Computed values

## 6-atom In cluster on the β-Si3N4(10-10) surface terminated by 4.5 NH2 and 4.5 NH per nm², lowest heaped or upright form
r2SCAN+rVV10 results
minimum In-In interatomic distance in the cluster: 2.83 Å
d_min(N_surf): 2.34 Å
Bader net charge on the supported cluster (positive = electron-deficient): -0.03 e
net Hirshfeld spin moment of the cluster: 0.0 Bohr magnetons
adhesion energy of the cluster to the support, without cluster relaxation energy (positive = attractive): 2.01 eV